Simulation summary

Within PBEsol ΔSCF on r2SCAN+rVV10 geometries, a C atom (bonded to H, O and C) of intact adsorbed benzaldehyde on dried amorphous SiO2, with strained, exposed Si and 1.4 free OH per nm² (coverage 0.69 per nm²) (remark: not checked against measurements; one small patch, and a learned potential made the glass; the surface is metastable, as it has a lower form; at best metastable, as a reacted form is lower; less sure, as electrons probably drifted into a level that the hole pulls down) is found to have a core-level C 1s binding-energy shift (relative to C bonded to H, O and C in gaseous benzaldehyde) of 0.53 eV.